YbNi4Ga [Cmmm] | r²SCAN | formation enthalpy -0.39 eV/atom
YScMn2Si2 [P4mm] | r²SCAN | formation enthalpy -0.64 eV/atom